Calculated properties

Compound, System, Theory, Remark, Result
unsupported 6-cation-layer Hf0.5Zr0.5O2 (001) slab cleaved from the monoclinic P21/c phase, "Hf and Zr occupying alternate planes, +1.5% equibiaxial strain, adsorbate-free", r2SCAN+rVV10, not checked against measurements, mean M–(μ_2-O) bond distance on the face with the higher vacuum energy level 2.05 Å; mean Bader charge on O atoms coordinated to 2 cations on the higher-vacuum-level face -1.28 e; mean M–(μ_3-O) bond distance on the face with the higher vacuum energy level 2.06 Å; mean Bader charge on O atoms coordinated to 3 cations on the higher-vacuum-level face -1.28 e; mean M–(μ_4-O) bond distance on the face with the higher vacuum energy level 2.26 Å; mean Bader charge on O atoms coordinated to 4 cations on the higher-vacuum-level face -1.37 e
free-standing (011) slab of polar orthorhombic (Pca21) ZrO2 with 6 cation layers, "polarization along c, 1 OH⁻ adsorbed on the positive surface and 1 H⁺ on the negative surface per 38 Å² cell", r2SCAN+rVV10, not checked against measurements, mean cation–O bond length for 2-coordinate O on the negatively polarized surface 2.07 Å; mean QTAIM charge of O coordinated by 2 cations at the negative-polarization surface -1.31 e; mean cation–O bond length for 3-coordinate O on the negatively polarized surface 2.13 Å; mean QTAIM charge of O coordinated by 3 cations at the negative-polarization surface -1.32 e; average cation–OH bond length for 2-fold coordinated OH on the negative polar surface 2.22 Å; Bader charge averaged over OH species bonded to 2 cations at the surface with negative bound charge -0.72 e
freestanding (001)-oriented tetragonal HfO2 (P42/nmc) thin film with a thickness of 3 cation layers, "indices defined for lattice constants 3.6, 3.6, 5.2 Å, nothing adsorbed, not allowed to lower its symmetry", r2SCAN+rVV10, not checked against measurements; keeps its phase only while its symmetry is held, ⟨M–O⟩ bond length of 2-coordinated surface O atoms 2.01 Å; mean Bader charge of 2-coordinate oxygen at the surface -1.26 e; ⟨M–O⟩ bond length of 4-coordinated surface O atoms 2.24 Å; mean Bader charge of 4-coordinate oxygen at the surface -1.32 e